Formula  Space group  Case  Method  Remark  ΔE_sub [eV]
RbGeFBr2  P21/m  Ga substituting for Ge, 1 in 6  r²SCAN+D3(BJ)-ATM  doubtful: it includes the strain energy of another functional's geometry  0.20
TaSnS3Se  P3m1  substitutional Cl impurity at the S site (site 2 of 3), sublattice concentration 1/12  rVV10  -  -0.21
L12 Ni3Sn  -  substitutional Be impurity at the Ni site, sublattice concentration 1/24  PBEsol  -  0.11
SrZrCu10  Pmmm  substitutional Pd impurity at the Cu site (site 2 of 5), sublattice concentration 1/20  MACE-MPA-0 (machine-learned potential)  -  -0.91
RbLaTl2I6  R3  substitutional In impurity at the Tl site (site 1 of 2), sublattice concentration 1/6  r²SCAN  -  0.50
Pd3AuSn2Sb6  R-3  substitutional Cd impurity at the Pd site, sublattice concentration 1/6  SevenNet-l3i5 (machine-learned potential)  -  1.34
Pb3S2Te  C2/c  substitutional In impurity at the Pb site (site 1 of 2), sublattice concentration 1/18  r²SCAN+rVV10  doubtful  0.45
Co2AlSi2  P-3m1  substitutional Ir impurity at the Co site, sublattice concentration 1/18  PET-OMat-S (machine-learned potential)  -  0.08
MgCN2  R-3m  substitutional Sn impurity at the Mg site, sublattice concentration 1/8  r²SCAN+SOC  doubtful: it includes the strain energy of another functional's geometry  4.94
Cu2Al3  P-3m1  Li substituting for Al (6-fold site), 1 in 18  r²SCAN  doubtful  -0.63
ScCrO4  Cmcm  substitutional Mn impurity at the Cr site, sublattice concentration 1/6  r²SCAN  -  1.18
triclinic BiNbO4  -  substitutional Gd impurity at the Bi site (6-fold site), sublattice concentration 1/4  PBEsol  -  -5.86